Calculations on Ga3InLi4Te8 (#81) with r²SCAN+rVV10 yield a formation energy of -0.72 eV per atom.
With r²SCAN+rVV10, we obtain for K3O7W2 (#139) a bulk modulus of 124 GPa.